Computed values

ordered Sn0.5Si0.5O2, (100) film, around 9 Å in thickness, indices relative to the ordered structure's axes
functional: WC
electron affinity: 5.58 eV

(100) tetragonal Li1 P1 S4 Zn1 surface (space group I-4), 8.6 Å thick
functional: DFT-PBE
electron affinity: 3.33 eV

FeOCl-type HfNCl, sheet, 2L
functional: r2SCAN+rVV10
electron affinity: 3.84 eV

(100) orthorhombic Ga1 Li1 S2 surface (space group Pna21), 16.4 Å thick
functional: DFT-r2SCAN
electron affinity: 3.38 eV

(010) monoclinic C4 Ca1 Mg1 surface (space group Cm), 7.4 Å thick
functional: LAK
electron affinity: 2.97 eV

hexagonal B1 N1 (space group P-6m2), sheet, 3L
functional: HSE06@PBE
electron affinity: 0.83 eV
measured: B1 N1 (cubic, F-43m): electron affinity -0.3 eV

(010) orthorhombic Cd2 S1 Te2 Zn1 surface (space group Imm2), 8.6 Å thick
functional: PBE0@PBE
electron affinity: 3.40 eV

Ga2AlSb3 (space group P3m1), (11-20) surface, 4.3 Å film
functional: DFT-r2SCAN
electron affinity: 3.72 eV

(11-20) trigonal ordered InAs0.5Sb0.5 surface (space group P3m1), 4.5 Å thick
functional: DFT-PBE
electron affinity: 3.56 eV

monoclinic ordered SnS0.5Se1.5 (space group Pm), sheet, 2L
functional: PBE+D3(BJ)
remark: doubtful
electron affinity: 5.39 eV

chalcopyrite CuInSe2 (space group I-42d), (110) surface, 4.1 Å film
functional: HSEsol
electron affinity: 3.96 eV
measured: CuInSe2 (chalcopyrite, I-42d): electron affinity 4.58 eV (300 K)

InGaSeTe (space group R3m), sheet, 1 layer
functional: HSE06@PBE
remark: doubtful
electron affinity: 4.21 eV

(11-20) trigonal ordered Sc0.5Ga0.5N surface (space group P3m1), 10.1 Å thick
functional: DFT-PBEsol
electron affinity: 2.44 eV

(100) tetragonal ordered Zr0.5Ti0.5O2 surface (space group I-4m2), 5.8 Å thick
functional: DFT-PBE
electron affinity: 4.15 eV

(10-11) ilmenite-type LiNbO3 surface (space group R-3), 13.0 Å thick
functional: DFT-PBE
electron affinity: 3.72 eV
measured: LiNbO3 (R3c): electron affinity 1.5 eV

BiSb3 (space group R3m), (11-20) surface, 8.7 Å film
functional: DFT-PBE
electron affinity: 3.96 eV

alpha-V2O5 (space group Pmmn), (010) surface, 17.5 Å film
functional: DFT-r2SCAN
electron affinity: 5.65 eV
measured: V2O5 (Pmmn): electron affinity 6.46 eV

(11-20) rhombohedral Gd1 K1 O1 Se1 surface (space group R3m), 3.8 Å thick
functional: DFT-PBE
electron affinity: 2.57 eV

(0001) corundum-type In2O3 surface, 7.3 Å thick
functional: DFT-PBEsol
electron affinity: 5.11 eV
measured: In2O3 (Ia-3): electron affinity 4.5 eV

monoclinic ZrO2 (space group P21/c), (001) surface, 8.0 Å film
functional: DFT-PBEsol
electron affinity: 3.28 eV
measured: ZrO2 (phase not stated): electron affinity 2.5 eV

(110) B3 AlP surface, 13.5 Å thick
functional: HSE03
electron affinity: 4.45 eV

(11-20) rhombohedral ordered GaP0.2As0.8 surface (space group R3m), 8.1 Å thick
functional: DFT-HSE06
electron affinity: 3.72 eV

HfSSe, neutral Hf vacancy (next to 4 S and 2 Se) in a sheet, 27-atom cell
functional: DFT-PBEsol
remark: doubtful
electron affinity: 4.88 eV

stishovite (SiO2) (space group P42/mnm), (110) facet, 5.9 Å thick
functional: DFT-PBE
electron affinity: 3.95 eV
measured: SiO2 (amorphous): electron affinity 0.9 eV (298 K)

rhombohedral Bi1 Sb1 Se3 (space group R3m), sheet, 2L
functional: HSEsol
remark: doubtful
electron affinity: 5.02 eV

Ga1 Te1, sheet
functional: HSE03
electron affinity: 3.42 eV

Bi2O2Te (space group I4/mmm), (101) surface, 11.5 Å film
functional: DFT-PBE
electron affinity: 3.39 eV

InGaS2 (space group P63mc), sheet, 3 layers
functional: optB88-vdW
remark: doubtful
electron affinity: 5.16 eV

GeBi2Te4 (space group R-3m), sheet, 1 layer
functional: rev-vdW-DF2
electron affinity: 4.38 eV

(100) orthorhombic C1 Li1 surface (space group Immm), 7.3 Å thick
functional: DFT-r2SCAN
electron affinity: 2.39 eV

ordered Hf0.75Zr0.25S2, sheet
functional: PBE0@PBE
electron affinity: 4.43 eV

(0001) alpha-quartz GeO2 surface, 7.7 Å thick
functional: DFT (LDA)
electron affinity: 6.02 eV